First-principles data

Within r2SCAN+rVV10, the 119Sn Mössbauer spectrum of SrSn4Te5 in Immm is found to have a mean isomer shift against CaSnO3 or SnO2 of 3.59 mm/s.